Simulation summary

compound; space group; system; functional; remark; density of states at the Fermi level [states/(eV atom)]
tungsten (W); Im3̄m; suspended (100)-oriented film, 0.63 nm in thickness,, 4 atomic layers; PBEsol on rescaled r2SCAN geometries; functionals differ widely on its moments; 1.28
molybdenum disilicide (MoSi₂); I4/mmm; randomly located silicon vacancy defects (V_Si), 5.8 per 100 lattice sites, or 9% of the Si sites; PBEsol; -; 0.47